Calculated properties

* gas-phase reaction e + InH$_{3}$(CO) → CO⁺ + InH$_{3}$ + 2e: PBE0-D3(BJ)//ωB97X-D3(BJ) (remark: not checked against measurements) 0 K thermochemical limit for the reaction 14.23 eV